Calculated properties

Task: estimate the r2SCAN ΔSCF on r2SCAN+rVV10 geometries result for a C atom (bonded to 2 O and C) of intact adsorbed acetic acid on bare zinc-blende ZnS(110) (at a coverage of 0.82/nm²) (remark: not checked against measurements).
Answer: initial-state part of the C 1s shift (relative to C bonded to 2 O and C in gaseous AcOH) 1.54 eV